Computed values

crystal; space group; case; theory; result
InAlPAs; R3m; -0.5% biaxial strain in the (0001) plane; GFN1-xTB (tight binding); "ΔE vs. the undeformed cell 0.420 meV per atom; mean in-plane stress (negative in compression) -0.555 GPa"
W3MoS3Se5; Cm; +1.6% biaxial strain in the (100) plane; GFN1-xTB (tight binding); "ΔE vs. the undeformed cell 5.741 meV per atom; mean in-plane stress (negative in compression) 3.054 GPa"
bcc elemental iron; -; +0.75% [110] uniaxial strain; PET-OMat-S (machine-learned potential); "ΔE vs. the undeformed cell 0.433 meV per atom; σ (uniaxial, tension positive) 1.588 GPa"
α-Ti; P63/mmc; +3.6% shear strain between [0001] and [1-100]; MEAM (force field); "ΔE vs. the undeformed cell 3.030 meV per atom; τ_shear 1.570 GPa"